DFT results

Crystal & System & Functional & Combined contribution of all boron atoms to the net spin magnetisation [electrons] & Combined contribution of all carbon atoms to the net spin magnetisation [electrons] & Combined contribution of all nitrogen atoms to the net spin magnetisation [electrons] \\
\hline
c-boron nitride & C_B–Vac_B complex, charge 0, spin 1, about Cs symmetry & r2SCAN on HSE06 geometries & -0.05 & 0.00 & 2.05 \\